{"formula": "cubic Si (silicon)", "sg": "Pm-3m", "case": "+1.5% biaxial strain in the (001) plane", "xc": "DFT (PBEsol)", "longest Si bond length in the first coordination shell [Å]": 2.555}
{"formula": "monoclinic Zr2Al2C3", "sg": "C2/m", "xc": "DFT-LDA", "remark": "doubtful: it includes the strain energy of another functional's geometry", "formation enthalpy [eV atom⁻¹]": -0.39}
{"formula": "tetragonal CdGa2O4 (cadmium gallate)", "sg": "P-42m", "xc": "DFT (PBEsol)", "conduction-band effective mass [m_e]": 0.23}
{"formula": "rhombohedral Al4Ti3C6", "sg": "R-3m", "case": "on the lattice of Al4Zr3C6", "xc": "OFR2", "electronic density of states near the Fermi level (within about 0.4 eV) [states/eV per atom]": 0.185}